Calculated properties

Within r²SCAN-D4//ωB97X-D3(BJ), the gas-phase dissociative ionization e⁻ + SiH3(NsBu2) → SiH3 + NsBu2⁺ (rearranged) + 2 e⁻ (remark: not checked against measurements) is found to have a thermochemical threshold energy at 0 K of 7.96 eV.